DFT results

1. baddeleyite-type HfO2, substitutional N impurity at the O site adjacent to a substitutional In impurity at the Hf site, charge -1, spin 1/2, on the O site with 3 Hf at a mean 2.08 Å, about C1 symmetry, nucleus: O with 4 Hf at 2.14 to 2.26 Å, 2.99 Å from the atom with the most spin: hybrid DFT (HSE06) (remark: this charge is never the stable one; the sign means little, as η is near 1) ¹⁷O nuclear quadrupole coupling e²Qq/h -0.70 MHz, quadrupolar asymmetry parameter ηQ 0.90